First-principles data

When the aqueous cleavage of the Si-N bond of Si(OH)3-NHSiH3 (a cluster model of silicon nitride) by HF (2 further explicit waters, etchant at 1 mol/L, associative path) is calculated with B3LYP-D4/C-PCM (remark: this method missed its lab check; ωB97M-V's Si-N barriers are far below those from measured etch rates), the free energy difference at 25 °C between the two points that fix the ωB97M-V barrier (upper minus lower) is 56.7 kJ/mol. We ran B3LYP-D4/C-PCM on Si–N scission by OH⁻(aq) at SiF2-NH in cyclo-SiF2NH(SiH2NH) (Si3N4 cluster model) (associative pathway, 3 additional explicit waters, etchant concentration 1 mol/L) (remark: this method missed its lab check; ωB97M-V's Si-N barriers are far below those from measured etch rates) and found that its free energy difference at 25 °C between the two points that fix the ωB97M-V barrier (upper minus lower) is 36.3 kJ/mol. We ran B3LYP-D4/C-PCM on the B(NH2)(OH)–NHB(NH2)2 cluster model of boron nitride with its B–N bond cleaved by H3PO4 in aqueous solution (associative pathway, 3 additional explicit waters, etchant concentration 1 mol/L) (remark: this method missed its lab check; probably overstates the barrier, as another protonated group would leave first) and found that its free energy difference at 25 °C between the two points that fix the ωB97M-V barrier (upper minus lower) is 44.3 kJ/mol. We ran B3LYP-D4/C-PCM on the aqueous-phase reaction of NH2O⁻ with SiH(SiH3)(OH)-SiH3 (Si cluster model) that breaks the Si-Si bond (associative pathway, 3 additional explicit waters, etchant concentration 1 mol/L) (remark: this method missed its lab check) and found that its free energy difference at 25 °C between the two points that fix the ωB97M-V barrier (upper minus lower) is 55.2 kJ/mol. When the aqueous oxidation of the In-As bond of In(OH)2(H2O)-AsH2 (a cluster model of InAs) by H2O2 with H3O⁺ (3 further explicit waters, etchant at 1 mol/L, its parts already together, multistep oxidation) is calculated with B3LYP-D4/C-PCM (remark: this method missed its lab check; B3LYP-D4 and ωB97M-V disagree, so the saddle may be misplaced; the metal has fewer neighbors than in many solids, so may react far more easily than its film; the metal may hold too few waters; ωB97M-V's barriers on metals are below measured ones), the free energy difference at 25 °C between the two points that fix the ωB97M-V barrier (upper minus lower) is 76.8 kJ/mol. We ran B3LYP-D4/C-PCM on the aqueous cleavage of the Sn-O bond of Sn(OH)3-OSn(OH)3 (a cluster model of SnO2) by acetic acid (3 further explicit waters, etchant at 1 mol/L, a path on which the metal first binds the new group) (remark: this method missed its lab check; the metal has fewer neighbors than in many solids, so may react far more easily than its film; the metal may hold too few waters; ωB97M-V's barriers on metals are below measured ones; forms with a further bridge, which can be much lower, were left out) and found that its free energy difference at 25 °C between the two points that fix the ωB97M-V barrier (upper minus lower) is 40.9 kJ/mol. When H3O⁺-mediated Si–O bond hydrolysis in SiH2(GeH3)–OH (SiGe cluster model) in aqueous solution (associative pathway, 3 additional explicit waters, etchant concentration 1 mol/L) is calculated with B3LYP-D4/C-PCM (remark: this method missed its lab check; probably too high, as the hydronium must stay beside the bond), the free energy difference at 25 °C between the two points that fix the ωB97M-V barrier (upper minus lower) is 50.3 kJ/mol. When the aqueous cleavage of the Si-C bond of Si(OH)3-CH2F (a cluster model of a low-k film, as made or after a plasma) by water (3 further explicit waters, in pure water, associative path) is calculated with B3LYP-D4/C-PCM (remark: this method missed its lab check), the free energy difference at 25 °C between the two points that fix the ωB97M-V barrier (upper minus lower) is 184.2 kJ/mol. When the aqueous-phase reaction of HF2⁻ with Si(SiH3)(OH)2-SiH3 (Si cluster model) that breaks the Si-Si bond (associative pathway, 4 additional explicit waters, etchant concentration 1 mol/L) is calculated with B3LYP-D4/C-PCM (remark: this method missed its lab check), the free energy difference at 25 °C between the two points that fix the ωB97M-V barrier (upper minus lower) is 62.2 kJ/mol. We ran B3LYP-D4/C-PCM on HF attack on a SiF3-OSi(OH)3 cluster representing SiO2 with Si–O bond rupture in aqueous medium (associative pathway, 4 additional explicit waters, etchant concentration 1 mol/L) (remark: this method missed its lab check) and found that its free energy difference at 25 °C between the two points that fix the ωB97M-V barrier (upper minus lower) is 26.6 kJ/mol. We ran B3LYP-D4/C-PCM on the aqueous cleavage of the Zr-N bond of Zr(OH)3-NH2 (a cluster model of the oxidised surface of a nitride of Zr) by F⁻ (3 further explicit waters, etchant at 1 mol/L, a path on which the metal first binds the new group) (remark: this method missed its lab check; the metal has fewer neighbors than in many solids, so may react far more easily than its film; the metal may hold too few waters; ωB97M-V's barriers on metals are below measured ones) and found that its free energy difference at 25 °C between the two points that fix the ωB97M-V barrier (upper minus lower) is 43.2 kJ/mol. We ran B3LYP-D4/C-PCM on the splitting of SiF3-OSi(OH)3 (SiO2 model cluster) at the Si–O bond by H2O2 (its O–O bond remaining unbroken) under aqueous conditions (associative pathway, 3 additional explicit waters, etchant concentration 1 mol/L) (remark: this method missed its lab check) and found that its free energy difference at 25 °C between the two points that fix the ωB97M-V barrier (upper minus lower) is 52.0 kJ/mol.